{"compound": "NbMoSe4", "space_group": "Cm, no. 8", "system": "under uniaxial strain of +1.5% in the [100] direction", "method": "r2SCAN+D3(BJ)", "d_max from Nb to its first coordination shell [Å]": 2.594, "mean strain normal to the load axis [%]": -0.121}
{"compound": "Ti5Nb2NiSi8", "space_group": "Pm", "system": "+1% biaxial strain in the (001) plane", "method": "PBEsol", "d_max from Nb to its first coordination shell [Å]": 2.756, "(001) out-of-plane strain [%]": -1.126}
{"compound": "NbMoN2", "space_group": "Cm, no. 8", "system": "+1% biaxial strain parallel to (001)", "method": "PBEsol", "d_max from Nb to its first coordination shell [Å]": 2.229, "(001) out-of-plane strain [%]": -0.666}
{"compound": "NbRuCo2", "space_group": "Pmm2, no. 25", "method": "PBEsol", "d_max from Nb to its first coordination shell [Å]": 2.668}
{"compound": "Ta2NbTe6", "space_group": "Cm, no. 8", "system": "+0.75% biaxial strain parallel to (100)", "method": "PBE+D3(BJ)", "d_max from Nb to its first coordination shell [Å]": 2.897, "(100) out-of-plane strain [%]": -0.746}
{"compound": "NbW3", "space_group": "Cmmm, no. 65", "system": "+1.5% biaxial strain parallel to (001)", "method": "PBEsol", "d_max from Nb to its first coordination shell [Å]": 2.790, "(001) out-of-plane strain [%]": -1.296}
{"compound": "HfZrNb2O8", "space_group": "P2/m", "system": "+3% uniaxial strain along [010]", "method": "PBE", "d_max from Nb to its first coordination shell [Å]": 2.207, "mean strain normal to the load axis [%]": -1.089}
{"compound": "Ta2NbSi6", "space_group": "C222, no. 21", "method": "PBE", "d_max from Nb to its first coordination shell [Å]": 2.839}